Simulation summary

gaseous Pt(acac), name: (acetylacetonato)platinum by G0W0@ωB97X-D3(BJ)//ωB97X-D3(BJ) (remark: not checked against measurements) → ionization energy of occupied level 19, counted from the highest, degenerate levels grouped 14.7 eV, ionization energy of occupied level 20, counted from the highest, degenerate levels grouped 14.8 eV, ionization energy of occupied level 21, counted from the highest, degenerate levels grouped 15.2 eV, ionization energy of occupied level 22, counted from the highest, degenerate levels grouped 16.2 eV, ionization energy of occupied level 23, counted from the highest, degenerate levels grouped 16.7 eV, ionization energy of occupied level 24, counted from the highest, degenerate levels grouped 17.8 eV
amorphous In-Ga-Zn oxide (In:Ga:Zn = 2:1:3), Ga atom (bonded to 4 O; to 5 O without the defect; 2.34 Å from the defect) at an O vacancy holding one H (charge +1; as H on metal; the missing O was bonded to 1 In, 1 Ga and 2 Zn; nearest metals Zn at 1.8 Å, Zn at 1.9 Å, In at 2.2 Å, Ga at 2.3 Å and Zn at 3.4 Å) by r²SCAN (remark: such values missed their lab check; a learned potential made the glass) → gallium-71 quadrupolar coupling C_Q -18.7 MHz, electric field gradient asymmetry parameter 0.55
Ti2CN [I41/amd], Au on C's site, an ordered alloy by RPBE on r²SCAN geometries (remark: not checked against measurements) → Au impurity formation energy, referenced to bulk Au and diamond 5.63 eV
Ti on Ga's site near the interface of amorphous Al2O3 on β-Ga2O3(-201), depth 2.3 Å in β-Ga$_{2}$O$_{3}$ (from interface 1) by HSE (remark: one site in one model) → defect transition energy (+1/0) measured upward from the top of the β-Ga$_{2}$O$_{3}$ valence band 3.54 eV
wurtzite ZnO [P63mc], Ag on Zn's site next to Al on Zn's site, charge 0, C1 symmetry, local vibrational mode: the highest of 8, mainly a stretch of O-Al by PBEsol at r²SCAN's lattice (remark: its lab check passed, but had no case like this) → harmonic frequency 742 cm^-1
polar o-HfO$_{2}$ co-doped on the cation sublattice with Y (6.25%) and V (6.25%), mechanically free, single SQS configuration Hf$_{28}$Y$_{2}$V$_{2}$O$_{64}$, uniform polarization flip, spacer layers turn polar and polar layers turn into spacers by HSE06 on r²SCAN+rVV10 geometries (remark: not checked against measurements; may be too low, as this method's own top may lie elsewhere; another path to the same state is lower) → energy barrier to polarisation reversal, ΔE$_{b}$ 12.6 meV per formula unit
rhombohedral MoS$_{2}$, Sn-for-S substitution (SnS), Wyckoff 3a site, 3-fold coordinated by Mo, mean neighbour distance 2.40 Å by DD-RSH-CAM → highest stable charge state 0.00 e
alpha-Al2O3 [R-3c], interstitial Ni, net spin 0 μB at charge 0 and 1 μB at charge -1 by r²SCAN (remark: one charge is never the lowest (negative U); this method missed its lab check) → acceptor ionization energy (0/-) 7.05 eV, (0/-) CTL below the CBM 0.10 eV